Computed values

We ran HSE06 on r²SCAN geometries on an O atom (bonded to 1 Ga and 2 Zn; 3.66 Å from the defect) at an O vacancy holding one H (charge +1; as H on metal; the missing O was bonded to 1 Ga and 2 Zn; nearest metals Zn at 1.9 Å, Ga at 1.9 Å, Zn at 2.3 Å, Zn at 3.5 Å and In at 3.6 Å) in amorphous oxide with a metal composition of In:Ga:Zn = 1:1:4 (remark: such values missed their lab check; a learned potential made the glass) and found that its ¹⁷O quadrupole coupling C_Q (eQV_zz/h) is 4.25 MHz.
We ran optB88-vdW//rev-vdW-DF2 on cyclo[C(CH2CH3)CH(O)CHCHCHCH](ads) + O(ads) → cyclo[C(CH2CH2)CH(O)CHCHCHCH](ads) + OH(ads) on Ru(10-15) (remark: not checked against measurements) and found that its ΔEr (each adsorbed species calculated separately) is 0.06 eV.
We ran scalar-relativistic ωB97M-V on an isolated pair of neutral Li and Pd atoms (lowest electronic state found, classical scattering by the repulsive part of the potential, by centre-of-mass energy) (remark: not checked against measurements) and found that its momentum transfer cross-section σmt at a collision energy of 100 eV is 1.92 Å², its momentum transfer cross-section σmt at a collision energy of 300 eV is 1.02 Å², its momentum transfer cross-section σmt at a collision energy of 1000 eV is 0.449 Å² and its momentum transfer cross-section σmt at a collision energy of 3000 eV is 0.179 Å².
We ran harmonic transition-state theory on r²SCAN+rVV10//rev-vdW-DF2 on TaHI4* → TaI4* + H* on the Al-terminated Al3Ta(110) surface (remark: the same calculation in rev-vdW-DF2 missed its lab check on barriers) and found that its lg(k_fwd/s⁻¹) at 200 °C is 7.5, its lg(k_fwd/s⁻¹) at 300 °C is 8.4, its lg(k_fwd/s⁻¹) at 400 °C is 9.1 and its log10 of the reverse reaction rate per site in s⁻¹ at unit coverages and 300 °C is 9.9.